First-principles data

Q: What does HSE06 hybrid DFT give for a vacancy on the B sublattice (V_B) in wurtzite boron phosphide (No. 186) (remark: further charges may be stable)?
A: The (0/-1) level relative to the valence band maximum is 0.68 eV, the (0/-1) level's depth below the conduction band minimum is 1.03 eV, the (-1/-2) level relative to the valence band maximum is 1.32 eV and the (-1/-2) level's depth below the conduction band minimum is 0.39 eV.

Q: What does r2SCAN + SOC give for tungsten ditelluride (No. 187) (remark: The undoped crystal's own electrons and holes change the coefficient by 10 μV/K or more up to 10¹⁹ per cm³ at 900 K, and the second set's often at heavier doping and lower temperature too. Those values hang on the gap, and on giving electrons and holes the same relaxation time. r2SCAN usually makes a gap too narrow)?
A: The undoped electrical conductivity over relaxation time along the c axis at 600 K is 0.00062 ×10¹⁸ per Ω m s.

Q: What does r2SCAN + SOC give for Sr3Ta2VO9 (No. 164)?
A: The m_orb(Ta) for M ∥ [−0.27 −0.53 1] is -0.003 Bohr magnetons and the m_orb(V) for M ∥ [−0.27 −0.53 1] is -0.034 Bohr magnetons.

Q: What does r2SCAN with HSE06 band edges give for a substitutional W impurity at the Sb site (W_Sb) in Ba4Sb6O19 (No. 197) (at the defect's most favorable μ limit) (remark: further charges may be stable)?
A: The energy of formation for net charge +1 with the electron chemical potential at the VBM is -0.41 eV.

Task: estimate the r2SCAN meta-GGA result for KCr4VSe8 (P-1).
Answer: closest Cr–Se contact distance 2.49 Å, closest V–Se contact distance 2.52 Å and closest K–Se contact distance 3.46 Å

Task: estimate the r2SCAN meta-GGA result for iridium-193 Mössbauer spectra of TiCoIrGa (No. 216).
Answer: Ir Mössbauer ΔE_Q -0.10 mm/s, EFG V_zz (Ir) -0.64 ×10²¹ V/m² and Ir-site field-gradient asymmetry parameter 0.00

Q: What does HSE06 hybrid DFT give for H at an interstitial site (H_i) in ZrGeTe4 (No. 36)?
A: The (+1/-1) level relative to the valence band maximum is 0.21 eV and the (+1/-1) level's depth below the conduction band minimum is 0.53 eV.

Q: What does r2SCAN with HSE06 band edges give for a substitutional S impurity at the F site (S_F) in yttrium oxyfluoride (No. 14) (at the defect's most favorable μ limit) (remark: further charges may be stable)?
A: The energy of formation for net charge +2 with the electron chemical potential at the VBM is -0.34 eV.

Task: estimate the r2SCAN meta-GGA result for Cr4AuGaC2 (No. 187).
Answer: EFG V_zz (Au) -18.9 ×10²¹ V/m², Au-site field-gradient asymmetry parameter 0.00, Au quadrupolar coupling magnitude 250 MHz and highest-frequency Au NQR line 125 MHz

Q: What does r2SCAN meta-GGA give for Mg2Ir2Ge (No. 15)?
A: The EFG V_zz (Ir) is -28.8 ×10²¹ V/m² and the Ir-site field-gradient asymmetry parameter is 0.31.

Task: estimate the r2SCAN meta-GGA result for iridium-193 Mössbauer spectra of Ca2IrCu3Ge4 (No. 115).
Answer: Ir Mössbauer ΔE_Q -1.19 mm/s, EFG V_zz (Ir) -7.70 ×10²¹ V/m² and Ir-site field-gradient asymmetry parameter 0.00

Task: estimate the HSE06 hybrid DFT result for Cs2Co2Cl7 (No. 12).
Answer: calculated bandgap 1.00 eV

Task: estimate the r2SCAN meta-GGA result for gold-197 Mössbauer spectra of Zr4Au2In5 (No. 10).
Answer: Au Mössbauer ΔE_Q 1.87 mm/s, EFG V_zz (Au) 16.5 ×10²¹ V/m² and Au-site field-gradient asymmetry parameter 0.65

Q: What does r2SCAN+rVV10 give for pyrite-type PdAs2 (110) on top of orthorhombic CoGe2 (110)?
A: The ideal work of separation (W_sep) is 2.32 J/m2 and the interfacial contact potential is 0.20 eV.

Q: What does r2SCAN meta-GGA give for Li4Ir2GaSi (No. 115)?
A: The EFG V_zz (Ir) is 3.97 ×10²¹ V/m², the Ir-site field-gradient asymmetry parameter is 0.96, the Ir quadrupolar coupling magnitude is 78.2 MHz and the highest-frequency Ir NQR line is 44.8 MHz.

Q: What does HSE06 + SOC give for Bi6GeTe10 (No. 166)?
A: The intrinsic Seebeck coefficient at 600 K is 1 μV K⁻¹.